At the r2SCAN+rVV10 level, a free-standing (112) film of 8 cation layers cut from tetragonal (P42/nmc) ZrO2 (indexed on a 3.6 × 3.6 × 5.2 Å cell, in-plane lattice relaxed, with areas as cut, bare) (remark: not checked against measurements; the film left that phase as it relaxed, and what it became depends on the search) shows a layer-resolved ECoN averaged over both slab faces, cation layer 1 from the surface of 5.8, a layer-resolved ECoN averaged over both slab faces, cation layer 2 from the surface of 6.7, a layer-resolved ECoN averaged over both slab faces, cation layer 3 from the surface of 6.7 and a layer-resolved ECoN averaged over both slab faces, cation layer 4 from the surface of 6.7.

According to r2SCAN+rVV10, a freestanding (011)-oriented Hf<sub>0.5</sub>Zr<sub>0.5</sub>O<sub>2</sub> thin film 5 cation layers thick, cut from the ferroelectric orthorhombic Pca2_1 phase (polarization along the c axis, alternating Hf/Zr layers, bare surfaces) (remark: not checked against measurements; it may have no barrier to the lower form; only metastable) has an ECoN in cation layer 1 (numbered from the positive face of the polarization) of 5.3, an ECoN in cation layer 2 (numbered from the positive face of the polarization) of 6.7, an ECoN in cation layer 3 (numbered from the positive face of the polarization) of 6.4, an ECoN in cation layer 4 (numbered from the positive face of the polarization) of 6.4 and an ECoN in cation layer 5 (numbered from the positive face of the polarization) of 5.2.

At the r2SCAN+rVV10 level, a vacuum-separated HfO<sub>2</sub> (010) slab containing 6 cation layers and constructed from the monoclinic structure (space group P21/c) (+1.5% in-plane biaxial strain, unpassivated) (remark: not checked against measurements) shows a layer-resolved ECoN averaged over both slab faces, cation layer 1 from the surface of 5.3, a layer-resolved ECoN averaged over both slab faces, cation layer 2 from the surface of 6.5 and a layer-resolved ECoN averaged over both slab faces, cation layer 3 from the surface of 6.5.